First-principles data

CeCoGe [P4/nmm] by r²SCAN → incompressibility 70 GPa
Li5ReN4 [Pmmn] by r²SCAN+rVV10 → incompressibility 78 GPa
K6Zn4O6(O2) [P-1] by r²SCAN → incompressibility 36 GPa
HfCoZn [Imma] by r²SCAN → incompressibility 136 GPa
CaV3O6 [Immm] by r²SCAN → incompressibility 170 GPa
L12 scandium trialuminide by DFT-LDA → incompressibility 97 GPa [measured: bulk modulus = 99 GPa (L1_2, 298 K)]
Mn11Ge8 [Pnma] by r²SCAN → incompressibility 80 GPa
MnGe2O6 [P42/mnm] by r²SCAN+U → incompressibility 251 GPa
La2NiBi4 [P-4m2] by r²SCAN → incompressibility 60 GPa
Co8Ga [I4/mmm] by r²SCAN → incompressibility 197 GPa
In2GaP3 [I-4m2] by r²SCAN → incompressibility 74 GPa
chalcopyrite MgSnAs2 by DFT-LDA → incompressibility 54 GPa
hexagonal InGaO3 [P63/mmc] by r²SCAN → incompressibility 198 GPa
Ni4Cu5 [I4/mmm] by r²SCAN+rVV10 → incompressibility 193 GPa
Ta2Mn3Ir [R-3m] by r²SCAN → incompressibility 178 GPa
ordered Mg0.5Cd0.5Se0.5S0.5 [Pca21] by r²SCAN → incompressibility 55 GPa
PdSn2 [Pnnm] by r²SCAN → incompressibility 83 GPa
CaTm2S4 [Pnma] by r²SCAN → incompressibility 71 GPa
TiNbB4 [P6/mmm] by r²SCAN+rVV10 → incompressibility 281 GPa
Sc3MgIn [Cmcm] by r²SCAN+rVV10 → incompressibility 64 GPa
DyBiSe3 [Pnma] by r²SCAN+rVV10 → incompressibility 44 GPa
CaLaMnNbO6 [Pc] by r²SCAN → incompressibility 150 GPa
ordered Mg0.75Hg0.25Te [R3m] by r²SCAN+rVV10 → incompressibility 40 GPa
brownmillerite-type Ca2Co2O5 [Pbcm] by r²SCAN+U → incompressibility 132 GPa
NaMgSb [P4/nmm] by r²SCAN → incompressibility 29 GPa
La5AsSe4 [I4/mmm] by r²SCAN+rVV10 → incompressibility 75 GPa
NaFe(TeO3)2 [Pbca] by r²SCAN+U → incompressibility 48 GPa
CoIn2 [Fddd] by GGA-PBEsol → incompressibility 104 GPa
RbDySe4 [P4/nbm] by r²SCAN+rVV10 → incompressibility 41 GPa
Bi7AuAs8S24 [P1] by r²SCAN+rVV10 → incompressibility 40 GPa
LiCr2B6 [P6/mmm] by r²SCAN → incompressibility 187 GPa
BiHgO3 [R3] by r²SCAN+rVV10 → incompressibility 103 GPa